Compound, System, Theory, Remark, Result
the gas-phase reaction ZrCp2Cl2 + HF → ZrCpFCl2 + CpH, -, transition-state theory on PBE0-D3(BJ), not checked against measurements; the barrier from the reactants' complex may be much higher, log10 of the rate per molecule in s⁻¹ under 100 Pa of the co-reactant (200 °C) -7.0; log10 of the rate per molecule in s⁻¹ under 100 Pa of the co-reactant (300 °C) -5.3; log10 of the rate per molecule in s⁻¹ under 100 Pa of the co-reactant (400 °C) -4.2
the gas-phase reaction Sb(NMe2)3 + HF → SbF(NMe2)2 + HNMe2, -, transition-state theory on r²SCAN-D4//PBE0-D3(BJ), not checked against measurements; the reactants first form a complex; the barrier from the reactants' complex may be much higher; at the collision or kT/h limit, log10 of the rate per molecule in s⁻¹ under 100 Pa of the co-reactant (200 °C) 6.9; log10 of the rate per molecule in s⁻¹ under 100 Pa of the co-reactant (300 °C) 6.9
the gas-phase reaction Te(OMe)2 + H2O → Te(OH)(OMe) + MeOH, -, transition-state theory on CCSD(T)//PBE0-D3(BJ), not checked against measurements; the barrier from the reactants' complex may be much higher, log10 of the rate per molecule in s⁻¹ under 100 Pa of the co-reactant (200 °C) -4.3; log10 of the rate per molecule in s⁻¹ under 100 Pa of the co-reactant (300 °C) -3.2; log10 of the rate per molecule in s⁻¹ under 100 Pa of the co-reactant (400 °C) -2.4
gas-phase reaction SiH2(NHtBu)2 + H2O → SiH(NHtBu)2(OH) + H2, -, transition-state theory on ωB97M-V//PBE0-D3(BJ), not checked against measurements; the barrier from the reactants' complex may be much higher, log10 of the rate per molecule in s⁻¹ under 100 Pa of the co-reactant (200 °C) -11.6; log10 of the rate per molecule in s⁻¹ under 100 Pa of the co-reactant (300 °C) -9.3; log10 of the rate per molecule in s⁻¹ under 100 Pa of the co-reactant (400 °C) -7.6
gas-phase reaction Si(OMe)4 + H2S → Si(OMe)3(SH) + MeOH, -, transition-state theory on PBE0-D3(BJ), not checked against measurements; the barrier from the reactants' complex may be much higher, log10 of the rate per molecule in s⁻¹ under 100 Pa of the co-reactant (200 °C) -10.9; log10 of the rate per molecule in s⁻¹ under 100 Pa of the co-reactant (300 °C) -8.6; log10 of the rate per molecule in s⁻¹ under 100 Pa of the co-reactant (400 °C) -7.0
the gas-phase reaction Zn(NEtMe)2 + NH3 → Zn(NH2)(NEtMe) + HNEtMe, -, transition-state theory on CCSD(T)//PBE0-D3(BJ), not checked against measurements; the saddle lies below the separated products; the barrier from the reactants' complex may be much higher, log10 of the rate per molecule in s⁻¹ under 100 Pa of the co-reactant (200 °C) 1.9; log10 of the rate per molecule in s⁻¹ under 100 Pa of the co-reactant (300 °C) 2.0; log10 of the rate per molecule in s⁻¹ under 100 Pa of the co-reactant (400 °C) 2.0
gas-phase reaction Ru(tBu-amd)2(CO)2 + NH3 → Ru(NH2)(tBu-amd)(CO)2 + HtBu-amd, "tBu-amd: N,N'-di-tert-butylacetamidinato", transition-state theory on PBE0-D3(BJ), not checked against measurements; the saddle lies below the separated products; the barrier from the reactants' complex may be much higher, log10 of the rate per molecule in s⁻¹ under 100 Pa of the co-reactant (200 °C) -5.5; log10 of the rate per molecule in s⁻¹ under 100 Pa of the co-reactant (300 °C) -4.2; log10 of the rate per molecule in s⁻¹ under 100 Pa of the co-reactant (400 °C) -3.3
gas-phase reaction Zn(NEtMe)2 + H2O → Zn(NEtMe)(OH) + HNEtMe, -, transition-state theory on ωB97M(2)//PBE0-D3(BJ), not checked against measurements; the saddle lies below the separated products; the reactants first form a complex; the barrier from the reactants' complex may be much higher, log10 of the rate per molecule in s⁻¹ under 100 Pa of the co-reactant (200 °C) 4.6; log10 of the rate per molecule in s⁻¹ under 100 Pa of the co-reactant (300 °C) 4.2; log10 of the rate per molecule in s⁻¹ under 100 Pa of the co-reactant (400 °C) 3.9
the gas-phase reaction SiMe2Cl2 + NH3 → SiMe2Cl(NH2) + HCl, -, transition-state theory on r²SCAN-D4//PBE0-D3(BJ), not checked against measurements; the saddle lies below the separated products; the barrier from the reactants' complex may be much higher, log10 of the rate per molecule in s⁻¹ under 100 Pa of the co-reactant (200 °C) -2.1; log10 of the rate per molecule in s⁻¹ under 100 Pa of the co-reactant (300 °C) -1.3; log10 of the rate per molecule in s⁻¹ under 100 Pa of the co-reactant (400 °C) -0.8
the gas-phase reaction Fe(iPr-amd)2 + NH3 → Fe(NH2)(iPr-amd) + HiPr-amd, "iPr-amd: N,N'-diisopropylacetamidinato", transition-state theory on r²SCAN-D4//PBE0-D3(BJ), not checked against measurements; the saddle lies below the separated products; the reactants first form a complex; the barrier from the reactants' complex may be much higher, log10 of the rate per molecule in s⁻¹ under 100 Pa of the co-reactant (200 °C) 1.3; log10 of the rate per molecule in s⁻¹ under 100 Pa of the co-reactant (300 °C) 3.0; log10 of the rate per molecule in s⁻¹ under 100 Pa of the co-reactant (400 °C) 3.4
gas-phase reaction Co(MeCp)(cod) + H2 → CoH(cod) + MeCpH, "cod: 1,5-cyclooctadiene", transition-state theory on PBE0-D3(BJ), not checked against measurements; the products need a change of spin; oxidative addition wasn't searched, log10 of the rate per molecule in s⁻¹ under 100 Pa of the co-reactant (200 °C) -17.4; log10 of the rate per molecule in s⁻¹ under 100 Pa of the co-reactant (300 °C) -13.6; log10 of the rate per molecule in s⁻¹ under 100 Pa of the co-reactant (400 °C) -10.9
gas-phase reaction NiI2 + NH3 → NiI(NH2) + HI, -, transition-state theory on CCSD(T)//PBE0-D3(BJ), not checked against measurements; the saddle lies below the separated products; the program warned about an electronic state; the barrier from the reactants' complex may be much higher, log10 of the rate per molecule in s⁻¹ under 100 Pa of the co-reactant (200 °C) -2.7; log10 of the rate per molecule in s⁻¹ under 100 Pa of the co-reactant (300 °C) -1.4; log10 of the rate per molecule in s⁻¹ under 100 Pa of the co-reactant (400 °C) -0.4
the gas-phase reaction CaCp2 + H2O → CaCp(OH) + CpH, -, transition-state theory on ωB97M-V//PBE0-D3(BJ), not checked against measurements; the saddle lies below the separated products; the barrier from the reactants' complex may be much higher, log10 of the rate per molecule in s⁻¹ under 100 Pa of the co-reactant (200 °C) 0.3; log10 of the rate per molecule in s⁻¹ under 100 Pa of the co-reactant (300 °C) 0.8; log10 of the rate per molecule in s⁻¹ under 100 Pa of the co-reactant (400 °C) 1.2
the gas-phase reaction As(OiPr)3 + NH3 → As(NH2)(OiPr)2 + iPrOH, -, transition-state theory on ωB97M-V//PBE0-D3(BJ), not checked against measurements; the barrier from the reactants' complex may be much higher, log10 of the rate per molecule in s⁻¹ under 100 Pa of the co-reactant (200 °C) -9.7; log10 of the rate per molecule in s⁻¹ under 100 Pa of the co-reactant (300 °C) -7.7; log10 of the rate per molecule in s⁻¹ under 100 Pa of the co-reactant (400 °C) -6.2
the gas-phase reaction MoCpMe(CO)3 + H2 → MoHMe(CO)3 + CpH, -, transition-state theory on PBE0-D3(BJ), not checked against measurements; the saddle lies below the separated products; oxidative addition wasn't searched, log10 of the rate per molecule in s⁻¹ under 100 Pa of the co-reactant (200 °C) -20.9; log10 of the rate per molecule in s⁻¹ under 100 Pa of the co-reactant (300 °C) -16.5; log10 of the rate per molecule in s⁻¹ under 100 Pa of the co-reactant (400 °C) -13.3
gas-phase reaction P(NEtMe)3 + H2O → P(NEtMe)2(OH) + HNEtMe, -, transition-state theory on PBE0-D3(BJ), not checked against measurements; the barrier from the reactants' complex may be much higher, log10 of the rate per molecule in s⁻¹ under 100 Pa of the co-reactant (200 °C) -12.8; log10 of the rate per molecule in s⁻¹ under 100 Pa of the co-reactant (300 °C) -10.3; log10 of the rate per molecule in s⁻¹ under 100 Pa of the co-reactant (400 °C) -8.5